First-principles data

When MgTiRh (P4/nmm) (compare: mixture) is calculated with RPBE, the RPBE equilibrium volume is 17.03 Å3/atom and the RPBE formation energy is -0.557 eV per atom.